DFT results

Q: What does rev-vdW-DF2 give for the band of the Hf-O stretch of OH bonded to Hf (the higher in wavenumber of 2 such; one mode per cell) at the reacting site after the step O-HfCl2(OH)* + H2O → O-HfCl(OH)2* + HCl (earlier: HfCl4 binds at O-H and loses Cl as HCl, then H2O replaces the grafted group's Cl with OH, releasing HCl) on α-cristobalite SiO2(101) with 4.9 single silanols per nm² (1.6 nm² cell) (remark: the product may have lower forms)?
A: The d_avg of the bonds involved in the stretching mode is 1.905 Å.